Calculations on H interstitial defect in amorphous InGaZnO4 with DD-PBE0 (remark: a learned potential made the glass; not checked against measurements; in r2SCAN it would probably ionise first at some sites) yield a standard deviation of the easiest single hop's barrier height over sites, for H hopping from metal to metal in charge state -1 of 0.34 eV.